First-principles data

Q: What does rev-vdW-DF2 give for Al(CH2CHCH2)I/NiAl(110) with mixed Al/Ni termination?
A: The smallest bond length between Al of the adsorbate and Ni of the surface is 2.37 angstrom, the shortest Al-Al bond length at the adsorbate/surface interface is 2.85 angstrom, the smallest bond length between C of the adsorbate and Al of the surface is 2.45 angstrom, the smallest bond length between I of the adsorbate and Al of the surface is 3.19 angstrom, the longest C-C bond length in the adsorbate is 1.45 angstrom and the aluminum–carbon bond length in the adsorbate is 2.05 angstrom.